When half-Heusler GePtTi (+3% equibiaxial strain in (110), other strain components zero) is calculated with GW (G0W0@PBE), the calculated band gap is 1.1 eV.
We ran optB86b-vdW+SOC on Sr4BiMoH4 (space group Cmmm) and found that its calculated band gap is 0.0 eV.
When Ba4Pt (space group Pm-3m) is calculated with HSE06 hybrid DFT, the calculated band gap is 0.0 eV.
When Ba2BiLuO6 (space group Fm-3m) is calculated with r2SCANh+SOC, the calculated band gap is 3.3 eV.
When MoRuIrO6 (space group P3m1) (-0.5% biaxial strain in the (0001) plane) is calculated with HSE06 hybrid DFT, the calculated band gap is 0.0 eV.
We ran PBE0 on Cs2Pd2PtSe4 (space group Fmmm) and found that its calculated band gap is 2.5 eV.
We ran HISS on SrCuH3 (space group Cmc21) (at 10 GPa) and found that its calculated band gap is 2.8 eV.
When Na2PRbS4 (space group I-42m) is calculated with SG4, the calculated band gap is 2.7 eV.